* hydroxylated (001) surface of anatase TiO2 with 4.7 terminal OH groups per nm², intact adsorbed benzotriazole, coverage = 0.78/nm2: r2SCAN on r2SCAN+rVV10 geometries (remark: the real surface's full reconstruction is left out) shift of the vacuum level by the adsorbate (relative to the adsorbate-free surface) -0.78 eV
* In2O3(111) (bixbyite, clean surface), reacted HF (split into F (on In) and H (on O)), coverage = 0.56/nm2: r2SCAN on r2SCAN+rVV10 geometries (remark: other products may be lower) shift of the vacuum level by the adsorbate (relative to the adsorbate-free surface) -0.13 eV
* clean GaAs(110), intact adsorbed SiMe3(NHSiMe3), coverage = 0.74/nm2: r2SCAN on r2SCAN+rVV10 geometries shift of the vacuum level by the adsorbate (relative to the adsorbate-free surface) -0.99 eV
* amorphous Ta2O5 with 4.7 OH per nm², adsorbed product of the step O-H* + O-AlMeCl* → (O)2AlCl* + CH4 (earlier: AlMe2Cl monomer binds at O-H and loses Me as CH4), coverage 0.79 per nm²: r2SCAN on r2SCAN+rVV10 geometries (remark: one small patch, and a learned potential made the glass; the surface is metastable, as it has a lower form; the product may have lower forms) shift of the vacuum level by the adsorbate (relative to the adsorbate-free surface) 0.63 eV
* hydroxylated α-Al2O3(1-102) substrate with 4.1 × 10¹⁴ terminal and 4.1 × 10¹⁴ bridging OH groups per cm², reacted SiMe3Cl (split into C3H9Si (on O) and Cl (on Al)), coverage = 0.82/nm2: r2SCAN on r2SCAN+rVV10 geometries (remark: other products may be lower) shift of the vacuum level by the adsorbate (relative to the adsorbate-free surface) -0.19 eV
* hydroxylated wurtzite ZnO(10-10) slab with surface densities of 3.0 terminal OH, 3.0 bridging OH and 3.0 H2O per nm², adsorbed product of the step O-H* + TiCl4 → O-TiCl3* + HCl, coverage = 0.75/nm2: r2SCAN on r2SCAN+rVV10 geometries (remark: the product may have lower forms) shift of the vacuum level by the adsorbate (relative to the adsorbate-free surface) 1.31 eV
* AlN(10-10), with one OH on each top Al and one H on each top N, adsorbed product of the step O-H* + InMe3 → O-InMe2* + CH4, coverage 1.08 per nm²: r2SCAN on r2SCAN+rVV10 geometries (remark: the surface is metastable, as it has a lower form; the product may have lower forms) shift of the vacuum level by the adsorbate (relative to the adsorbate-free surface) -0.08 eV
* fluorinated monoclinic HfO2(001), with 7.6 bridging F per nm², intact adsorbed SiH4, coverage 0.95 per nm²: r2SCAN on r2SCAN+rVV10 geometries (remark: one of several forms of this termination; the surface is metastable, as it has a lower form) shift of the vacuum level by the adsorbate (relative to the adsorbate-free surface) -0.41 eV